With r²SCAN, we obtain for Ba₃N₂NiO [P4/mmm] a mass-specific isochoric heat capacity at 298 K of 0.303 J g⁻¹ K⁻¹. With r²SCAN, we obtain for SrZrGe2O7 [C2] a mass-specific isochoric heat capacity at 298 K of 0.470 J g⁻¹ K⁻¹. Calculations on LaNiSb [F-43m] with r²SCAN yield a mass-specific isochoric heat capacity at 298 K of 0.228 J g⁻¹ K⁻¹. With r²SCAN, we obtain for the sodium copper gold arsenide Na₄CuAuAs₂ [C2/m] a mass-specific isochoric heat capacity at 298 K of 0.381 J g⁻¹ K⁻¹. Calculations on the silver beryllium tin selenide Ag₂BeSnSe₄ [I4̄] with r²SCAN+rVV10 yield a mass-specific isochoric heat capacity at 298 K of 0.280 J g⁻¹ K⁻¹. Calculations on Al₂Cu₂S₃Se [C2] with r²SCAN yield a mass-specific isochoric heat capacity at 298 K of 0.492 J g⁻¹ K⁻¹. Calculations on F₄H₆O [P1̄] with r²SCAN+rVV10 yield a mass-specific isochoric heat capacity at 298 K of 1.37 J g⁻¹ K⁻¹. With r²SCAN+U, we obtain for the titanium oxide Ti₄O₅ [I4/m] a mass-specific isochoric heat capacity at 298 K of 0.637 J g⁻¹ K⁻¹. With r²SCAN+rVV10, we obtain for Ba₂HfS₂Te₂ [I4/mmm] a mass-specific isochoric heat capacity at 298 K of 0.216 J g⁻¹ K⁻¹. With r²SCAN, we obtain for PdGaTeO6 [C2/c] a mass-specific isochoric heat capacity at 298 K of 0.411 J g⁻¹ K⁻¹. Calculations on the copper indium gallium telluride Cu₂InGaTe₄ [I4̄] with r²SCAN+rVV10 yield a mass-specific isochoric heat capacity at 298 K of 0.234 J g⁻¹ K⁻¹. With r²SCAN, we obtain for CF-type Al₂CaO₄ a mass-specific isochoric heat capacity at 298 K of 0.762 J g⁻¹ K⁻¹. With r²SCAN, we obtain for BiCaO₆Sb [P3̄1c] a mass-specific isochoric heat capacity at 298 K of 0.367 J g⁻¹ K⁻¹. Calculations on ilmenite-type LiTaO3 [R-3] with r²SCAN yield a mass-specific isochoric heat capacity at 298 K of 0.400 J g⁻¹ K⁻¹. Calculations on α-O₇V₂Zn₂ with r²SCAN yield a mass-specific isochoric heat capacity at 298 K of 0.591 J g⁻¹ K⁻¹. Calculations on AuCsPS₂Se [C2/m] with r²SCAN+rVV10 yield a mass-specific isochoric heat capacity at 298 K of 0.266 J g⁻¹ K⁻¹.